tetragonal Au₂Ag₂SnBi (100) (I4mm), 4.1 Å film by LDA -> vacuum work function 4.0 eV
LuSbI6 (C2) by MACE-MPA-0+D3(BJ) (machine-learned potential) -> lowest zone-centre optic mode frequency (negative when imaginary) 33.72 cm⁻¹
trigonal SrRh₂O₆ (P3̄1m), v(O)× defect, 27-atom cell, from the pure elements by r2SCAN -> E_f 1.9 eV
ScFeCo2C (P4/mmm) by WC -> magnetic moment 0.2 μB per atom
cubic ordered FeGa₀.₅Al₀.₅ (Pm3̄m), Fe(Ga)× defect (site 2 of 2), 32-atom cell by PBEsol -> N(E) within ~0.4 eV of E_F 1.113 states/eV per atom, spin polarisation in the vicinity of the Fermi level -45.46 %, M_tot per cell 12.72 μ_B, largest atomic spin magnetic moment 2.250 μ_B
triclinic Sb₆S₂Te₇ (P1̄), v(Sb)× defect (next to 2 S and 4 Te), 30-atom cell, from the pure elements by HSE06+D3(BJ) (remark: doubtful: it includes the strain energy of another functional's geometry) -> E_f 1.8 eV
orthorhombic Cd₃ZnSTe₃ (Amm2), v(Te)× defect (next to 4 Cd), 32-atom cell, from the pure elements by HSE06 -> E_f 1.9 eV
orthorhombic Ba₆Au₂Al (Fmmm) by PBEsol -> ΔH_f -0.3 eV per atom
tetragonal Zr₂NbAu (P4/mmm), Au(Nb)× defect, 32-atom cell, from the pure elements by PBEsol -> E_f -0.8 eV
triclinic Ag₈Si₃GeS₁₂ (P1) by r2SCAN -> mass density 4.496 g/cm³, mean nearest-neighbour distance 2.273 Å, lattice parameter a 6.645 Å, lattice constant b 6.664 Å, unit-cell edge length c 11.72 Å, average distance between Si and its 4 nearest neighbours 2.138 Å
Ta₂Nb₂C₃, (112̄0) slab, about 8 Å thick (on the ordered crystal's own axes), with V for the outermost Ta by HSE06 (remark: doubtful) -> vacuum work function 3.7 eV
orthorhombic BaSn₂O₃ (001) (Imma), 15.4 Å film by WC -> IP 4.1 eV
Ir3Fe4 (I4/mmm) by GAM -> N(E) within ~0.4 eV of E_F 0.810 states/eV per atom, spin polarisation in the vicinity of the Fermi level -10.15 %, largest atomic spin magnetic moment 2.950 μ_B
orthorhombic BaSrCa₂Sn₂ (Pmn2₁) by r2SCAN -> average electron effective mass 0.25 mₑ
tetragonal NiZr (I4/mmm) by r2SCAN -> N(E) within ~0.4 eV of E_F 1.018 states/eV per atom
orthorhombic MgAlGaO₄ (Imma) by PBEsol -> VRH shear modulus G 88.33 GPa, VRH Young's modulus 228.5 GPa, mixing energy relative to MgAl₂O₄ and MgGa₂O₄ in the Fd3̄m structure 7.097 meV per atom, ν_VRH 0.294, longitudinal acoustic velocity (polycrystalline average) 8.292 km s⁻¹, polycrystalline shear wave velocity 4.482 km s⁻¹